Simulation summary

We ran PBEsol on HSE06 geometries on a vacancy of Al next to a vacancy of O in theta-Al2O3 in C2/m (charge -2, spin 1/2, on the Al site with 4 O at a mean 1.77 Å and the O site with 3 Al at a mean 1.83 Å, about Cs symmetry, nucleus: Al with 6 O at 1.84 to 1.96 Å, part of the defect, 4.75 Å from the atom with the most spin) and found that its ²⁷Al quadrupolar coupling constant is 5.19 MHz and its spin density integrated over the atom's Voronoi cell is 0.000 electrons. When interstitial H next to interstitial H in wurtzite AlN in P63mc (charge -1, spin 1/2, about C3v symmetry, nucleus: Al with 4 N at 1.88 to 1.89 Å, 3.83 Å from the atom with the most spin, mean of 3 alike) is calculated with r2SCAN on HSE06 geometries (remark: this charge is never the stable one), the ²⁷Al quadrupolar coupling constant is 0.60 MHz and the spin density integrated over the atom's Voronoi cell is 0.003 electrons.